Simulation summary

| Formula | Case | Method | Remark | Result |
|---|---|---|---|---|
| adsorbed iron cluster of 4 atoms on clean monoclinic HfO2(-111) | lowest flat-lying form | r2SCAN+rVV10 | - | shortest Fe-Fe internuclear distance in the cluster 2.26 Å; shortest adsorbate–O(surface) distance 1.95 Å; cluster charge by Bader (QTAIM) partitioning 0.69 e; ms of the cluster (Hirshfeld, net) 12.3 μ_B; adhesion energy relative to the free cluster frozen in its supported geometry (positive = bound) 5.26 eV |
| 2-atom iron nucleus on the clean TiN(100) surface | lowest flat-lying form | r2SCAN+rVV10 | - | shortest Fe-Fe internuclear distance in the cluster 2.51 Å; shortest adsorbate–N(surface) distance 1.87 Å; cluster charge by Bader (QTAIM) partitioning 0.05 e; ms of the cluster (Hirshfeld, net) 6.8 μ_B; adhesion energy relative to the free cluster frozen in its supported geometry (positive = bound) 4.09 eV |
| Fe4 cluster on Ru(0001) | lowest heaped or upright form | r2SCAN+rVV10 | the program warned about an electronic state | shortest Fe-Fe internuclear distance in the cluster 2.34 Å; shortest adsorbate–Ru(surface) distance 2.47 Å; cluster charge by Bader (QTAIM) partitioning 0.95 e; ms of the cluster (Hirshfeld, net) 13.0 μ_B; adhesion energy relative to the free cluster frozen in its supported geometry (positive = bound) 9.25 eV |
| monolayer MoS2 with an adsorbed Fe_3 cluster | lowest heaped or upright form | r2SCAN+rVV10 | - | shortest Fe-Fe internuclear distance in the cluster 2.33 Å; shortest adsorbate–S(surface) distance 2.13 Å; cluster charge by Bader (QTAIM) partitioning 1.11 e; ms of the cluster (Hirshfeld, net) 8.6 μ_B; adhesion energy relative to the free cluster frozen in its supported geometry (positive = bound) 3.07 eV |
| Fe3 cluster on W(110) | lowest flat-lying form | r2SCAN+rVV10 | - | shortest Fe-Fe internuclear distance in the cluster 2.56 Å; shortest adsorbate–W(surface) distance 2.40 Å; cluster charge by Bader (QTAIM) partitioning -0.01 e; ms of the cluster (Hirshfeld, net) 9.2 μ_B; adhesion energy relative to the free cluster frozen in its supported geometry (positive = bound) 10.36 eV |
| monolayer WSe2 with an adsorbed Fe_4 cluster | lowest heaped or upright form | r2SCAN+rVV10 | - | shortest Fe-Fe internuclear distance in the cluster 2.26 Å; shortest adsorbate–Se(surface) distance 2.36 Å; cluster charge by Bader (QTAIM) partitioning 0.75 e; ms of the cluster (Hirshfeld, net) 11.8 μ_B; adhesion energy relative to the free cluster frozen in its supported geometry (positive = bound) 1.81 eV |